Simulation summary

tetragonal ordered TiMnCoSn₀.₅Ge₀.₅ in P4̄m2, no. 115
functional: DFT (PBEsol)
formation energy referenced to the F4̄3m phases of TiMnCoGe and TiMnCoSn: 17.69 meV atom⁻¹

cubic ordered TiMnCoSn₀.₇₅Ge₀.₂₅ in P4̄3m, no. 215
functional: SOGGA
formation energy referenced to the F4̄3m phases of TiMnCoGe and TiMnCoSn: 11.96 meV atom⁻¹